Simulation summary

We ran rev-vdW-DF2 on the reaction N2H4* → 2 NH2* on Mo(110) precovered with 8.0 O per nm² (1.12 nm² cell) (remark: this method missed its lab check on clean surfaces' barriers; any barrier to entering the layer is left out) and found that its TS energy vs. gas-phase reactant is -1.19 eV.

When the gas-phase reaction BiH2(nPr) → BiH3 + propene is calculated with PBE0-D3(BJ) (remark: not checked against measurements), the heat of reaction at 298 K (ΔH, negative if exothermic) is 99.0 kJ mol⁻¹ and the molar reaction entropy Δ_rS_m at 298 K and 1 bar is 151 J/(mol K).

We ran r2SCAN on an O atom (bonded to 1 In and 2 Ga at 1.81 to 2.15 Å) in amorphous InGaZnO4 (cooled at 270 K/ps) (defect-free, quenched sample 6) (remark: such values missed their lab check; a learned potential made the glass) and found that its nuclear quadrupole coupling constant C_Q of ¹⁷O is -4.40 MHz and its quadrupole asymmetry parameter η is 0.82.

When the reaction Ni(acac)* + O* → Ni* + CH3C(O)2CHC(CH3)O* on Ni(111) (acac: acetylacetonate) is calculated with optB88-vdW//rev-vdW-DF2 (remark: this method puts whole depositions too far uphill), the reaction energy at infinite separation of the adsorbed species is 1.52 eV.

When a freestanding (101)-oriented ZrO2 thin film 8 cation layers thick, cut from the ferroelectric orthorhombic Pca2_1 phase (polar along c, each face carrying 5 H2O per 37 Å² surface cell) is calculated with r2SCAN+rVV10 (remark: not checked against measurements; it may have no barrier to the lower form; only metastable), the interlayer relaxation between cation layers 7 and 8 relative to the bulk (numbered from the positive polar surface) is 0.5 %.

We ran r2SCAN on HSE06 geometries on Ga replacing Si paired with N replacing O (GaSi–NO) in low quartz (SiO2) (charge +1, spin 1/2, about C1 symmetry, nucleus: Ga with 3 O at 1.74 to 2.06 Å and 1 N at 1.95 Å, part of the defect, 1.95 Å from the atom with the most spin) and found that its ⁶⁹Ga nuclear quadrupole coupling eQV_zz/h is -56.4 MHz and its integrated spin magnetization in the atom's Voronoi volume is -0.006 electrons.

When the reaction BH2* + H* → BH* + H2(g) (elimination from an adsorbed fragment; the group's H leaves with the other site's H) at neighbouring atoms of two dimers in one row (Ge-BH2 and Ge-H) on otherwise hydrogen-terminated Si(001) 2x1 surface (surface cell area 2.36 nm²) is calculated with transition-state theory on HSE06-D3(BJ)//r2SCAN+rVV10 with a ωB97M-V cluster correction (remark: not checked against measurements; a lower path may exist; other bonds change too; the surface rearranged as it relaxed), the log10(k/s⁻¹) at 400 °C is -9.3, the log10(k/s⁻¹) at 600 °C is -3.8, the log10(k/s⁻¹) at 800 °C is -0.4 and the log10(k/s⁻¹) at 1000 °C is 2.0.

We ran transition-state theory on ωB97M-V//r2SCAN+rVV10 on the reaction OH* + H2 → H* + H2O on model native oxide of W: a-WO3, 4.1 OH nm⁻² (surface cell area 1.46 nm², p = 10 Pa) (remark: r2SCAN+rVV10 missed its lab check on barriers; an upper limit; from a constrained structure, not a true saddle; one patch of a glass that a learned potential made; with estimated vibrations) and found that its Arrhenius activation energy of the reaction from the adsorbed state at 250 °C is 1.81 eV, its lg(k/s⁻¹) for the reaction starting from the adsorbed state, 250 °C is -5.2 and its log10 of the reactive uptake coefficient at 250 °C is -18.4.

We ran ωB97M-V//ωB97X-D3(BJ) on the gas-phase ion-pair formation e⁻ + SH(NEtMe) → S(NEtMe)⁺ + H⁻ + e⁻ (remark: not checked against measurements) and found that its thermochemical reaction threshold ΔE(0 K) is 9.71 eV.

When the reaction Si-N + HF → Si-F + H-N of one molecule with one Si-N bond in SiOCN (amorphous, 11 at% H, model formula Si40O40N18C10H14) (one representative 1.72 Å bond, attacked Si coordinated by 2 O and 2 N, leaving N by 3 Si at 122° and 127° to that bond) is calculated with transition-state theory on r2SCAN+rVV10 (remark: not checked against measurements; the glass is a bond-switching model; the attacked bond doesn't fully break; no tunnelling or back reaction), the base-10 logarithm of the ZPE-inclusive rate prefactor in s⁻¹ at 900 °C is 12.6.

We ran r2SCAN+rVV10 on one CO2 molecule in organosilicate glass (SiCOH) with CH3/Si = 2/3 (Si27C18O45H54 model) (static geometry at the minimum-energy site of one simulation cell, centre 2.6 Å from the closest atom of the guest-free glass, closest contact O···H = 2.51 Å) (remark: the glass is a bond-switching model) and found that its overall charge on the molecule by Bader partitioning is -0.03 e, its largest bond distance within the molecule is 1.169 Å, its largest shift in position of a host atom is 0.63 Å and its ΔE_strain of the amorphous host is 0.06 eV.

When PF* dissociation to F* and P* on the Rh(111) surface is calculated with rev-vdW-DF2, the length of the breaking F-P bond in the transition state is 2.08 Å, the magnitude of the imaginary frequency at the transition state in the rigid-slab approximation is 202 cm⁻¹, the q_Bader(ads) at the TS is -0.18 e and the ZPE correction to the forward barrier is -0.04 eV.

We ran PBEsol on a 5-atom Rh cluster on graphene (lowest form found, unreacted with the surface) (remark: the same calculation in r2SCAN+rVV10 missed its lab check) and found that its energy gain per atom on clustering of isolated adatoms (positive if clustering is favorable) is 1.54 eV, its energy required to detach a single atom from the cluster onto the bare surface as an isolated adatom is 2.27 eV, its energy per atom above the bulk-metal reference is 2.79 eV, its cluster binding energy per atom with respect to atoms in vacuum (> 0 if bound) is 3.88 eV and its fragmentation energy into adsorbed clusters of 3 and 2 atoms is 3.57 eV.

When Br/graphene (single atom, free-standing sheet, C₆-ring vacancy with its 6 edge atoms replaced by N) is calculated with r2SCAN+rVV10 (remark: r2SCAN+rVV10 missed the one such barrier measured; may not be converged; the atom probably desorbs more easily than it passes), the barrier height for translocation through the sheet starting from where it lands is 0.71 eV.

We ran PBE0-D3(BJ)//ωB97X-D3(BJ) on gaseous ZrOBr⁻ (singlet, anion of: bromooxozirconium) and found that its electronic energy difference (triplet minus singlet) is 0.11 eV.

When an As dangling bond (backed by one Al, one Ga and one In) with added F near the interface of Al2O3 on As-terminated In0.5Ga0.5As(001) (1.1 Å below the upper Al2O3/As-terminated In0.5Ga0.5As(001) interface (interface 1), in the In0.5Ga0.5As) is calculated with HISS (remark: one site in one model; one charge is only metastable; a lower structure may be missing; the passivant doesn't stay bonded at the defect; the defect moves or rebonds away from this site; the same calculation in HSE06 missed its lab check), the Fermi level position above the In0.5Ga0.5As VBM where the stable charge state changes between 0 and -1 is 0.91 eV and the Fermi level position above the In0.5Ga0.5As VBM where the stable charge state changes between -1 and -2 is 1.20 eV.

We ran PBEsol on Mo self-diffusion along the coincidence interface of Mo(110) with Ti-terminated TiN(111) (14:13 coincidence cell, rotation angle 0.8°, TiN strained by 0.2% and -2.7%) (remark: the same calculation in r2SCAN missed its lab check; an idealized interface) and found that its activation energy for Mo vacancy migration along [-111] is 0.96 eV, its activation energy for Mo vacancy migration along [1-12] is 0.96 eV, its E_m(Mo_i) along [-111], self-interstitial is 0.35 eV and its E_m(Mo_i) along [1-12], self-interstitial is 0.35 eV.

When the 12 O atoms (those within 4 Å of the defect) at an O vacancy (charge 0; the missing O was bonded to 3 Ga; nearest metals Ga at 1.5 Å, Ga at 1.8 Å, Ga at 2.1 Å, Ga at 3.2 Å and Ga at 3.5 Å) in amorphous In-Ga oxide (In:Ga = 1:5) is calculated with r2SCAN (remark: not checked against measurements; a learned potential made the glass), the mean O 1s ΔBE (initial state, same atoms, defective minus defect-free) is 0.01 eV.

When an O atom (neighbours Zn at 1.88 Å (which has 4 O), Zn at 1.95 Å (5 O), In at 2.10 Å (5 O); 2.62 Å from the defect) at interstitial H (charge -1; as H on metal; nearest metals In at 1.8 Å, In at 2.5 Å, In at 2.9 Å, Zn at 3.3 Å and Zn at 3.5 Å) in amorphous In-Ga-Zn oxide (In:Ga:Zn = 4:1:1) is calculated with r2SCAN ΔSCF (remark: not checked against measurements; a learned potential made the glass; usually not the lowest form at this charge; includes a lasting rearrangement of the glass; without the cell's charged background, about 0.2 eV higher per unit of positive charge), the O 1s core-level shift (CLS) from the mean O binding energy in the pristine film is -0.51 eV.

We ran TASK on interstitial H near the interface of amorphous HfO2 on amorphous In3GaZn2O8 (0.6 Å into the amorphous HfO2 from interface 1, bonded to 1 O at charge +1, bonded to 2 Hf + 1 Zn at charge -1) (remark: one site in one model; one charge is only metastable; the same calculation in HSE06 missed its lab check) and found that its trap energy E_T − E_V for the +1/0 transition, with respect to the a-In3GaZn2O8 valence band is 4.42 eV and its trap energy E_T − E_V for the +1/-1 transition, with respect to the a-In3GaZn2O8 valence band is 2.38 eV.

We ran PBE0-D3(BJ)//ωB97X-D3(BJ) on Br atom loss from gaseous ScOBr to form ScO (remark: not checked against measurements) and found that its BDE(0 K) is 4.12 eV.

When the gas-phase reaction ReCp(CO)2(SMe2) → ReCp(CO)2 + Me2S is calculated with PBE0-D3(BJ) (remark: not checked against measurements), the BDE at 298 K is 210.1 kJ mol⁻¹ and the molar reaction entropy Δ_rS_m at 298 K and 1 bar is 174 J/(mol K).

When the dissociation of adsorbed Cu(CH3CH(CH2)NC(CH3)NCH(CH3)CH3) into adsorbed Cu and adsorbed CH3CH(CH2)NC(CH3)NCH(CH3)CH3 on Al-terminated θ-CuAl2(001) is calculated with r2SCAN+rVV10//rev-vdW-DF2 (remark: the same calculation in rev-vdW-DF2 missed its lab check; the saddle has no imaginary mode on a rigid slab; the surface itself rearranges), the activation barrier relative to the adsorbed reactant is 0.67 eV.

We ran DD-PBE0 on HSE06 geometries on C replacing N (CN) in BN (space group F-43m) (charge 0, spin 1/2, about C3v symmetry, nucleus: B with 4 N at 1.56 to 1.58 Å, 4.03 Å from the atom with the most spin, mean of 3 alike) and found that its ¹¹B Fermi contact term A_iso is 3.69 MHz, its axial part b of the boron-11 hyperfine tensor (where A∥ = a + 2b) is 1.80 MHz, its ¹¹B quadrupolar coupling constant C_Q is 0.28 MHz and its integrated spin magnetization in the atom's Voronoi volume is 0.011 electrons.

When a Ga atom (bonded to 5 O; 3.76 Å from the defect) at an O vacancy (charge 0; the missing O was bonded to 3 In; nearest metals In at 1.7 Å, In at 2.0 Å, In at 2.6 Å, Zn at 3.3 Å and In at 3.6 Å) in amorphous multicomponent oxide with In, Ga and Zn cations in a mole ratio of 3:1:1 is calculated with HSE06 on r2SCAN geometries (remark: such values missed their lab check; a learned potential made the glass), the ⁷¹Ga quadrupolar coupling constant C_Q is 13.5 MHz.

We ran r2SCAN on Cl occupying Al sites at the coincidence-lattice interface of RuAl(110) against N-terminated TiN(111) (Γ = 1/1.64 atoms/nm², 13:21 interface supercell, twisted by 11.3°, TiN lattice strained 1.7% and -1.2%) (remark: not checked against measurements; an idealized interface, with no sites tried inside the TiN; the host has moments that may be an artifact; may not be fully relaxed) and found that its bulk-to-free-surface segregation energy of a substitutional solute, bulk RuAl to RuAl fracture surface (negative ⇒ segregation favoured) is -3.74 eV.

When F atom loss from gaseous HfOF to form HfO is calculated with r2SCAN-D4//ωB97X-D3(BJ) (remark: not checked against measurements), the BDE(0 K) is 6.33 eV.

We ran r2SCAN+rVV10 on a freestanding (011)-oriented Hf0.5Zr0.5O2 thin film 8 cation layers thick, cut from the ferroelectric orthorhombic Pca2_1 phase (polar axis c, Hf and Zr in alternate planes, in-plane lattice relaxed, with areas as cut, with 1 × (OH⁻ added on the positive face and H⁺ added on the negative face) per 37 Å² cell) (remark: not checked against measurements) and found that its lower principal in-plane strain from the bulk's lattice (positive if tensile) is -2.11 %, its higher principal in-plane strain from the bulk's lattice (positive if tensile) is 0.56 % and its energy gained by relaxing the in-plane lattice is 11.3 meV per cation.

When Y-substituted wurtzite Al0.75Sc0.25N (16.7% cation-site substitution) (Al28Sc12Y8N48 SQS (one configuration), (0001) film strained biaxially by -3%, homogeneous +P to -P or reverse switching through the layered hexagonal structure) is calculated with r2SCAN+rVV10, the P_s = ΔP/2 along the c axis is 119.0 μC cm⁻², the mean anion displacement between the two polarization states, relative to the cations is 1.223 Å and the effective charge per anion over the polarization reversal path is -2.92 e.

When a free-standing 0.7 nm thick (110) film of Ta (space group Im-3m) (3 atomic layers, 300 K, current along [1-1-1]) is calculated with PBEsol on rescaled r2SCAN geometries (remark: not checked against measurements), the ballistic conductance per unit width at E − E_F = -0.2 eV is 13.5 G₀/nm, the ballistic conductance per unit width at E − E_F = -0.1 eV is 12.9 G₀/nm, the ballistic conductance per unit width at E − E_F = +0.1 eV is 13.6 G₀/nm and the ballistic conductance per unit width at E − E_F = +0.2 eV is 13.7 G₀/nm.

We ran RPBE on the Al-terminated θ-CuAl2(110) / 4 atomic planes of rock-salt TiN(001) / Al-terminated θ-CuAl2(110) junction (layers named in order from the bottom, domain matching 5:12:5 in surface cells, strain within 2.8%, close-packed rows offset in azimuth by 16° then 16° relative to the preceding layer) (remark: the same calculation in r2SCAN missed its lab check; an idealized interface; a lower structure may exist) and found that its W_adh of the upper CuAl2 on TiN is 0.74 J/m^2.

When the P21/c monoclinic phase of Hf0.5Zr0.5O2 with Bi dopants at 12.5% of cation sites and charge-neutralizing O vacancies at 3.12% of sites (stress-free, Hf14Zr14Bi4O62 SQS supercell, one configuration) is calculated with r2SCAN+rVV10, the average QTAIM atomic charge of Bi is 1.97 e, the average QTAIM atomic charge of Hf is 2.72 e, the average QTAIM atomic charge of Zr is 2.68 e and the average QTAIM atomic charge of O is -1.35 e.